DFT results

At the HSE06 level, Pb₃Sn₂Se₅ (R3̄m) shows a crystal density of 7.301 g/cc, an average nearest-neighbour interatomic distance of 3.047 Å, an a of 4.320 Å, a lattice constant c of 52.94 Å and a mean Se-site bond distance (CN = 6) of 3.056 Å.
At the PBEsol level, Cs2LiTlCl6 (Fm-3m) (+0.5% biaxial strain in the (001) plane) shows a lowest optical phonon frequency at Γ (imaginary shown as negative) of 37.28 cm-1, an average electronic part of the relative permittivity of 3.532 and a n∞ (orientational average) of 1.879.
At the r2SCAN level, TiGaAl (P-6m2) shows a crystal density of 5.124 g/cc, an average nearest-neighbour interatomic distance of 2.603 Å, an a of 4.270 Å, a lattice constant c of 2.967 Å and a mean Ti-site bond distance (CN = 14) of 2.890 Å.
According to PBEsol+D3(BJ), Ba₂CaBi₂ (P3̄m1) has a stiffness matrix element C44 of 13.10 GPa, a highest Γ-point phonon frequency of the simulation cell of 127.0 cm-1, a mixing energy relative to Ba₃Bi₂ and Ca₃Bi₂ in the P3̄m1 structure of 54.7 meV/atom, a νH of 0.339, a vL (polycrystal) of 2.670 km s⁻¹ and a transverse sound velocity vt of the polycrystalline aggregate of 1.317 km s⁻¹.